Computed values

[ωB97X] monoclinic Sr5AsP7 (space group Cm, monoclinic): calculated band gap = 6.20 eV
[rev-vdW-DF2] trigonal BaY3Al8 (space group P3m1, trigonal) (remark: doubtful: it includes the strain energy of another functional's geometry): energy of formation = -0.43 eV/atom
[DFT (LDA)] tetragonal PdNi2Al (space group P4/mmm, tetragonal): density of states within about 0.2 eV of the Fermi level = 1.101 states/eV per atom, mean Fermi velocity = 2.336 10⁵ m/s, spin polarisation near the Fermi level = -14.24 %, largest spin moment on one atom = 0.147 μB
[DFT-PBEsol] Cs2Ga2Br5Cl (space group P1): volume = 37.7 Å³/atom